DFT results

Calculations on Sc2AsSe (P4/mmm, no. 123) with r2SCAN yield an optical dielectric constant (real part, 633 nm) of 5.3 and an optical dielectric constant (imaginary part, 633 nm) of 6.0.